First-principles data

transition-state theory on optB88-vdW//r²SCAN+rVV10 gives the reaction O-H* + MoOF4 → O-MoOF3* + HF at a full inhibitor layer of (dimethylamino)trimethylsilane (bound by SiMe3(NMe2) + H* → SiC3H9* + C2H7N; 2.8 per nm²), less one molecule per cell, on amorphous SiO2 surface bearing 4.1 OH groups per nm² (lateral cell area 1.45 nm², under 10 Pa of gas) (remark: not checked against measurements; one patch of a glass that a learned potential made; the slab has a lower form; with estimated vibrations) an Arrhenius parameter Ea for the rate constant from the adsorbed state at 400 °C of 0.98 eV, a decadic logarithm of the rate coefficient in s⁻¹ for reaction out of the adsorbed state at 400 °C of 5.9, a base-10 logarithm of the reverse rate coefficient in s⁻¹ at 400 °C of 8.4, an activation energy from the local Arrhenius slope for gaseous product desorption at 400 °C of 0.60 eV, a log10 k_des (k_des in s⁻¹) for the gaseous product at 400 °C of 10.7 and a lg of the reactive collision probability at the surface at 400 °C of -5.3.